First-principles data

- tetragonal TiHfZn₂N₄ (I-4): DFT (r2SCAN) crystal density 6.77 g/cm³, formation energy ΔE_cp relative to the most competing phases 49 meV per atom, energy of cohesion 5.21 eV per atom
- monoclinic zinc difluoride (ZnF₂) (C2/m): DFT (r2SCAN) crystal density 4.78 g/cm³, formation energy ΔE_cp relative to the most competing phases 30 meV per atom, energy of cohesion 3.64 eV per atom [expt.: ZnF2 (P42/mnm): cohesive energy 244.8 kcal/mol (experimental atomization energy per formula unit); ZnF2 (phase not stated): density 4.95 g/cm³ (tetragonal)]
- rhombohedral RuLa₂C (R-3m): DFT (r2SCAN) crystal density 7.46 g/cm³, formation energy ΔE_cp relative to the most competing phases 519 meV per atom, energy of cohesion 5.27 eV per atom, DOS at E_F 0.74 per eV per atom
- SrPd2Cd2 (I4/mmm): DFT (r2SCAN) crystal density 7.44 g/cm³, energy of cohesion 2.87 eV per atom, DOS at E_F 0.341 per eV per atom
- orthorhombic CoLi₂O₃ (Immm): r²SCAN+U crystal density 4.22 g/cm³, formation energy ΔE_cp relative to the most competing phases 85 meV per atom, DOS at E_F 0.21 per eV per atom
- cubic Pb₃Hg (Pm-3m): DFT (r2SCAN) crystal density 11.58 g/cm³, formation energy ΔE_cp relative to the most competing phases 22 meV per atom, DOS at E_F 0.48 per eV per atom
- monoclinic HfLuRbO₄ (P2/m): r²SCAN+rVV10 crystal density 6.76 g/cm³, formation energy ΔE_cp relative to the most competing phases 72 meV per atom, energy of cohesion 6.70 eV per atom
- triclinic MoZnLi₃O₅ (P-1): DFT (r2SCAN) crystal density 4.76 g/cm³, formation energy ΔE_cp relative to the most competing phases 53 meV per atom, energy of cohesion 4.68 eV per atom
- CaSbO2I (P21/m): r²SCAN+rVV10 crystal density 4.89 g/cm³, energy of cohesion 4.47 eV per atom
- rhombohedral BaTlBr₃ (R-3): r²SCAN+rVV10 crystal density 4.78 g/cm³, formation energy ΔE_cp relative to the most competing phases 106 meV per atom, energy of cohesion 3.61 eV per atom
- hexagonal Bi₅HfBa₃ (P6₃/mcm): r²SCAN+rVV10 crystal density 8.71 g/cm³, formation energy ΔE_cp relative to the most competing phases 22 meV per atom, energy of cohesion 3.72 eV per atom, DOS at E_F 0.70 per eV per atom
- hexagonal CuK₅Sb₂ (P6₃/mmc): r²SCAN+rVV10 crystal density 2.75 g/cm³, formation energy ΔE_cp relative to the most competing phases 18 meV per atom, energy of cohesion 2.26 eV per atom
- Co3Cu2Be2Al2 (I4mm): DFT (r2SCAN) crystal density 6.69 g/cm³, energy of cohesion 4.35 eV per atom, DOS at E_F 0.269 per eV per atom
- MgRh2Al (Fm-3m): DFT-PBEsol crystal density 7.80 g/cm³, DOS at E_F 0.28 per eV per atom
- Nowotny–Juza CdLiP: DFT-PBEsol crystal density 4.54 g/cm³
- orthorhombic NbCsB₂O₆ (Pmn2₁): r²SCAN+rVV10 crystal density 3.94 g/cm³, formation energy ΔE_cp relative to the most competing phases -5 meV per atom, energy of cohesion 6.47 eV per atom